DFT results

- indium-vacancy–hydrogen complex near the interface of an amorphous Al₂O₃ film on amorphous In₃GaZn₂O₈, at a depth of 2.3 Å in amorphous In₃GaZn₂O₈ from interface 1: HSE06 hybrid DFT (remark: one site in one model; the defect moves or rebonds away from this site) net spin polarization N↑ − N↓ in charge state +2 0.00 Bohr magnetons, d_min of the H atom (bond to O, q = +2) 0.972 Å, IAO partial charge on H (charge state +2) 0.39 e
- H_i in the interfacial region of Si₃N₄ on Si(001), 4.3 Å inside a-Si₃N₄ from interface 2, coordinated by 1 N (q = +1) or 1 Si (q = -1): HSE06 hybrid DFT (remark: one site in one model) net spin polarization N↑ − N↓ in charge state 0 1 Bohr magnetons, d_min of the H atom (bond to Si, q = 0) 1.793 Å, IAO partial charge on H (charge state 0) 0.04 e, largest Hirshfeld-projected spin on any one atom, an H atom, charge state 0 0.27 Bohr magnetons
- an O vacancy with added 2 H near the interface of amorphous Al2O3 on β-Ga2O3(-201), 1.1 Å into the amorphous Al2O3 from interface 1: HSE06 hybrid DFT (remark: one site in one model; the passivant doesn't stay bonded at the defect; its depth differs with its charge) net spin polarization N↑ − N↓ in charge state +4 0.00 Bohr magnetons
- Sb on In's site beside a vacancy of Se in free-standing monolayer InSe: HSE06 hybrid DFT (remark: such sites, shapes and spins missed their lab check) net magnetic moment from spin at q = 0 0.0 Bohr magnetons, d(Sb–Se) to the nearest neighbour at q = 0 2.68 Å, Bader partial charge on the Sb atom, cell charge 0 -0.05 e, net magnetic moment from spin at q = -1 1 Bohr magnetons, d(Sb–In) to the nearest neighbour at q = -1 2.86 Å, Bader partial charge on the Sb atom, cell charge -1 -0.14 e
- free-standing 2H-WS₂ monolayer with Mg at the W site: HSE06 hybrid DFT (remark: may be a broken-symmetry spin state; such sites, shapes and spins missed their lab check) net magnetic moment from spin at q = -2 0.0 Bohr magnetons
- In adatom defect on a suspended 1T-HfS₂ monolayer: HSE06 hybrid DFT (remark: such sites, shapes and spins missed their lab check) net magnetic moment from spin at q = +2 1 Bohr magnetons, d(In–S) to the nearest neighbour at q = +2 2.62 Å, h_In above the outer atomic plane (q = +2) 1.66 Å, Bader partial charge on the In atom, cell charge +2 1.08 e, net magnetic moment from spin at q = +1 0.0 Bohr magnetons, d(In–S) to the nearest neighbour at q = +1 3.00 Å
- regular Si-Si bond with added 2 F near the interface of Si4O5N2 on Si(001), 1.0 Å on the silicon side of interface no. 1: HSE06 hybrid DFT (remark: one site in one model) net spin polarization N↑ − N↓ in charge state 0 0.00 Bohr magnetons
- Ag adsorbed on free-standing single-layer 2H-MoS₂: HSE06 hybrid DFT (remark: such sites, shapes and spins missed their lab check) net magnetic moment from spin at q = +1 0.0 Bohr magnetons, d(Ag–S) to the nearest neighbour at q = +1 2.68 Å, h_Ag above the outer atomic plane (q = +1) 1.97 Å, Bader partial charge on the Ag atom, cell charge +1 0.64 e, net magnetic moment from spin at q = 0 1 Bohr magnetons, d(Ag–S) to the nearest neighbour at q = 0 2.80 Å
- fluorine atom replacing sulfur in a free-standing GaS monolayer: HSE06 hybrid DFT (remark: such sites, shapes and spins missed their lab check) net magnetic moment from spin at q = -1 0.0 Bohr magnetons, d(F–Ga) to the nearest neighbour at q = -1 1.85 Å, Bader partial charge on the F atom, cell charge -1 -0.81 e
- a C dangling bond (backed by three Si, a C adatom on the hollow site) near the interface of SiO2 on the polar faces of 4H-SiC (model 4), 0.4 Å into the amorphous SiO2 from interface 1, the Si face, (0001), of 4H-SiC against SiO2: HSE06 hybrid DFT (remark: one site in one model) net spin polarization N↑ − N↓ in charge state 0 1 Bohr magnetons, d_min of the C atom (bond to Si, q = 0) 1.964 Å, IAO partial charge on C (charge state 0) -0.68 e, largest Hirshfeld-projected spin on any one atom, an C atom, charge state 0 0.70 Bohr magnetons
- interstitial H near the interface of amorphous HfO2 on amorphous InGaZnO4, 1.8 Å into the amorphous HfO2 from interface 1, bonded to 1 O at charge +1, bonded to 1 In + 1 Zn at charge -1: HSE06 hybrid DFT (remark: one site in one model; its depth differs with its charge) net spin polarization N↑ − N↓ in charge state -1 0.00 Bohr magnetons, d_min of the H atom (bond to Zn, q = -1) 1.606 Å, IAO partial charge on H (charge state -1) -0.31 e
- O dangling bond (backed by one Si) with added OH near the interface of SiO2 on Si(001), at a depth of 4.0 Å in amorphous SiO₂ from interface 1: HSE06 hybrid DFT (remark: one site in one model) net spin polarization N↑ − N↓ in charge state 0 0.00 Bohr magnetons